compound & case & theory & remark & removal energy at the easiest site found, with any ligands taken from the surface [eV] \\
\hline
restructured pre-fluorinated m-HfO$_{2}$(-111) carrying F, after O-to-F exchange of 3.1 O nm⁻² at 2 F per O removed & removal of one surface atom as HfF4(g), surface area of 1.31 nm² per cell & RPBE//r²SCAN+rVV10 & not checked against measurements; a rebuilt layer, which a real surface needn't reach; an upper bound & 0.46 \\
O-covered Al(110) at a coverage of 8.9 O atoms/nm², starting from the clean surface & removal of one surface atom as Al(g), surface area of 0.90 nm² per cell & rev-vdW-DF2//r²SCAN+rVV10 & not checked against measurements; a rebuilt layer, which a real surface needn't reach; an upper bound & 3.35 \\
hydroxylated anatase TiO$_{2}$(001) with 4.7 terminal OH/nm² after adsorption of 4.7 HCl/nm² & removal of one surface atom as TiCl4(g), surface area of 1.28 nm² per cell & RPBE//r²SCAN+rVV10 & not checked against measurements; an upper bound & 1.39 \\
Cl-covered Cu(110) at a coverage of 8.4 Cl atoms/nm², starting from the clean surface & removal of one surface atom as CuCl(g), surface area of 0.72 nm² per cell & rev-vdW-DF2//r²SCAN+rVV10 & not checked against measurements; an upper bound & 2.97 \\
Cl-covered Mo(100) at a coverage of 20.2 Cl atoms/nm², starting from the clean surface & removal of one surface atom as MoCl5(g), surface area of 0.79 nm² per cell & r²SCAN+rVV10 & not checked against measurements; a rebuilt layer, which a real surface needn't reach; an upper bound; r2SCAN+rVV10's magnetism here may be an artefact & 3.00 \\
Si(100)-(2×1), with one H on each dimer atom, after adsorbing 5.1 HCl per nm² & removal of one surface atom as SiCl3(g), 1.18 nm² cell & rev-vdW-DF2//r²SCAN+rVV10 & not checked against measurements; a rebuilt layer, which a real surface needn't reach; an upper bound & 3.14 \\
initially clean GaN(10-10) with 6.1 adsorbed HF molecules per nm² & removal of one surface atom as NH3(g), surface area of 0.99 nm² per cell & r²SCAN+rVV10 & not checked against measurements; an upper bound & 5.77 \\
initially bare GaAs(110), after adsorbing 4.4 HF per nm² & removal of one surface atom as GaF(g), 1.35 nm² cell & HSE06//r²SCAN+rVV10 & not checked against measurements; an upper bound & 3.98 \\